DFT results

Q: What does HSE06 on r2SCAN geometries give for an O atom (bonded to 1 In and 3 Zn; 4.00 Å from the defect) at an O vacancy holding one H (charge +1; as H on metal; the missing O was bonded to 1 Ga and 2 Zn; nearest metals Ga at 1.7 Å, Zn at 2.2 Å, Zn at 2.3 Å, Ga at 3.2 Å and Ga at 3.4 Å) in amorphous InGaZnO4 (remark: such values missed their lab check; a learned potential made the glass)?
A: The ¹⁷O quadrupolar coupling constant C_Q is -2.62 MHz.